[DFT (LDA)] Ag₂ZnSiO₄ in Pc, #7, Se_Zn defect, site fraction 1/4: calculated largest eigenvalue gap in the neighborhood of the Fermi level = 0.601 eV, calculated electronic gap between occupied and empty levels = 0.601 eV
[DFT-PBEsol] Mo₂Pd₃ in I4/mmm, #139: lowest zone-center optical phonon frequency (negative if imaginary) = 92.31 cm⁻¹
[DFT-r2SCAN] Cs2AgPbCl6 in I4/m, Br substituting for Cl (site 1 of 2), 1 in 18: mean density of states in a window of roughly ±0.4 eV centred on EF = 0.148 states/eV per atom
[DFT-r2SCAN] Ta2NbN3 in P-6, Mo substituting for Nb, 1 in 6: a-axis lattice constant = 5.212 Å, c-axis length = 2.911 Å, ⟨dNN⟩ (dopant site, 6-fold coordination) = 2.167 Å, atomic volume change ΔΩ/Ω0 = -0.276 %
[MS-PBEl] TiV₂Si₆ in C222, #21, Va_V⁰ defect, pure-element reservoirs, 36-atom supercell (remark: doubtful: it includes the strain energy of another functional's geometry): E_form = 3.7 eV
[DFT-PBEsol] Rb₂NaMnF₆, (100)-oriented film, thickness ≈ 12 Å, Br substituted for the outermost F: E_vac − EF = 4.8 eV
[DSH] Pd₂Ge₂S₄TeSe in Cm, #8: calculated band gap = 2.0 eV
[PBEsol+D3(BJ)] Ba₂AuN(112̄0) surface in R3m, #160, 7.9 Å thick: electron affinity = 1.3 eV
[DFT-r2SCAN] Nb₃W₅ in Im3̄m, #229, Cᵢ⁰ defect, supercell size: 32 atoms, chemical potential limit: W-rich: E_form = 0.5 eV
[LDA+SOC] Ir4Co, (0001) film, about 11 Å thick ({111} on the underlying cubic axes): magnetic moment per atom = 0.3 μB/atom
[DFT-PBEsol] WMo₃ in P4/mmm, #123, W_Mo⁰ defect (next to 4 Mo and 4 W), 32-atom simulation cell: mean density of states in a window of roughly ±0.4 eV centred on EF = 0.626 states/eV per atom
[DFT-PBEsol] Nb₁₃Rh₃ in Amm2, #38, v_Nb⁰ defect (site 5 of 7), 32-atom simulation cell: mean density of states in a window of roughly ±0.4 eV centred on EF = 0.895 states/eV per atom